[HSE06] double perovskite La2MnTiO6: calculated direct band gap = 3.09 eV
[r2SCAN+U] ZnFe2V3O11 [P-1]: B0 = 101 GPa
[r2SCAN] Mn5Sn7 [I4mm], (211) surface: γ_surf = 0.73 J/m2
[DD-r2SCANH with spin-orbit coupling] tetragonal AgInS2: DD-r2SCANH minimum direct gap minus fundamental gap = 0.00 eV
[r2SCAN] Y3Ni4Ga4 [Immm]: magnetization M = 0.00 μ_B/atom
[r2SCAN+rVV10] CaRu2P2 [I4/mmm]: cell volume per atom = 15.9 Å^3/atom
[r2SCAN+rVV10] Sc2OsZn [Fm-3m]: B0 = 133 GPa
[DD-r2SCANH with spin-orbit coupling] La2MgPdO6 [P2_1/c]: DD-r2SCANH minimum direct gap minus fundamental gap = 0.00 eV
[r2SCAN+rVV10] (201) KPbPS4 surface [Pnma]: γ_surf = 0.29 J/m2
[r2SCAN] ScIn3S6 [I4_1/amd]: ρ = 4.07 g/cm³, formation energy with respect to competing phases = 24 meV per atom, atomization energy per atom = 3.98 eV atom⁻¹
[r2SCAN] Cr4SnS8 [F-43m]: cell volume per atom = 19.7 Å^3/atom
[HSE06] Rb2WO4 [C2/m]: calculated direct band gap = 6.31 eV
[r2SCAN] Sc2Ni2Zn [Immm]: shear modulus of elasticity = 45 GPa, Young's modulus = 119 GPa
[r2SCAN] Nd5GeSe4 [I4/m]: shear modulus of elasticity = 42 GPa, Young's modulus = 106 GPa
[r2SCAN] FeNiPt2 [P4/mmm]: highest magnetic moment on any atom = 3.48 μ_B, volume magnetization μ0M = 1.11 T, magnitude of the spin polarization at the Fermi level = 52 %
[PBE0, of the electrons alone, at long wavelengths] CaHf(BO3)2 [R-3]: refractive index anisotropy (Δn) = 0.117, n = 1.748